DFT-PBEsol predicts that orthorhombic InCuSrS3 (Cmcm) ([001] axis strained uniaxially by -0.5%) has an elastic strain energy of 0.133 meV per atom and an applied uniaxial stress (σ > 0 for tension) of -0.341 GPa.

DFT-HSE06 gives trigonal Eu2H3Cl (P-3m1) ((0001) plane strained biaxially by +2.4%) a largest local spin magnetic moment μ_spin of 6.718 μ_B and an average in-plane stress (tensile positive) of 2.361 GPa.

MACE-MPA-0 (machine-learned potential) predicts that trigonal PtFeF6 (P-31c) has an isotropic shear modulus μ (Hill approximation) of 19.07 GPa, a Hill Young's modulus EH of 50.38 GPa, a stiffness matrix element C11 of 59.33 GPa, a stiffness matrix element C12 of 29.93 GPa, a stiffness matrix element C13 of 44.67 GPa and a stiffness matrix element C33 of 85.80 GPa.

SevenNet-l3i5 (machine-learned potential) gives rhombohedral BaLi4As2 (R-3m) a cell volume per atom of 20.8 Å³ per atom.

MACE-MPA-0 (machine-learned potential) predicts that orthorhombic Cd3MgSeTe3 (Amm2) has a bulk modulus of 35 GPa.

DFT (LDA) gives orthorhombic Al3Au3Zr2Sc (Amm2) a density of states within about 0.2 eV of the Fermi energy of 0.409 states/eV per atom.

MEAM (force field) predicts that MnNi7 (Fm-3m) (at 16 GPa) has a cell volume per atom of 10.3 Å³ per atom.

DFT-PBEsol gives orthorhombic Fe4EuCaSi4 (Cmmm) ((010) plane strained biaxially by -2%) a largest Fe–ligand distance in the first coordination shell of 2.259 angstrom and a strain along the (010) plane normal of 2.660 %.